Simulation summary

* bare TiN(100) versus amorphous SiO2 with 4.1 OH per nm², initial uptake of MoOCl4 after the inhibitor butanethiol (100 Pa; a layer with a one-molecule gap in each cell wherever it stays), precursor at 10 Pa: transition-state theory on r2SCAN+rVV10 (no better than guessing on published processes) (remark: this method missed its lab check on sticking probabilities; first steps on ideal surfaces, not a film's selectivity; one patch of a glass that a learned potential made; the slab has a lower form; this approach missed its lab check on selectivity; uptake on TiN(100) is rough) decimal log of the ratio of uptake rates on TiN(100) and on SiO2 at 250 °C 1.1